RPBE + transition-state theory with r2SCAN vibrations predicts that an isolated Al adatom on C2/m-phase CuAl(100) with Al/Cu termination (β = 125° unit cell, ideal cut with the energetically most stable termination) (remark: the same calculation in r2SCAN missed its lab check on pure metals' adatoms; a lower path may exist; this ideal face wouldn't be stable in equilibrium) has a log10 of the defect diffusion coefficient in cm²/s at 300 °C perpendicular to [0-10] of -9.0, a base-10 logarithm of the surface mass-transport coefficient δD in cm³ s⁻¹ across [0-10] at 100 °C, stoichiometric material of -25.8, a base-10 logarithm of the surface mass-transport coefficient δD in cm³ s⁻¹ across [0-10] at 300 °C, stoichiometric material of -19.8 and a base-10 logarithm of the surface mass-transport coefficient δD in cm³ s⁻¹ across [0-10] at 400 °C, stoichiometric material of -18.2.
HSE06 on r2SCAN+rVV10 geometries predicts that ZrO₂:Sr (9.38 cat%) in the monoclinic P21/c phase with compensating V_O on 4.69% of sites (0 GPa, Zr₂₉Sr₃O₆₁ quasirandom supercell, single configuration) (remark: not checked against measurements) has a relative energy (polar Pca2_1 phase = 0) of -37.3 meV per formula unit.
PBE0-D3(BJ)/SMD//B3LYP-D4 gives Si–O bond cleavage by aqueous F⁻ in the low-k organosilicate cluster model Si(CH₃)₂(OH)-OSiH₃ (1 M etchant, 3 more waters treated explicitly, associative channel) (remark: this method missed its lab check) a Gibbs free energy barrier at 25 °C (largest rise from the reactants or any preceding minimum) of 82.1 kJ mol⁻¹ and a per-bond log10 TST rate (rate in s⁻¹) for 1 M etchant at T = 25 °C of -1.6.
DFT (r2SCAN) predicts that the (111) symmetric tilt boundary about the [1-10] axis in rutile-phase SnO₂ has a nearest-neighbour O–O distance of 2.60 Å, a shortest O-Sn distance of 2.01 Å and a nearest-neighbour Sn–Sn distance of 3.08 Å.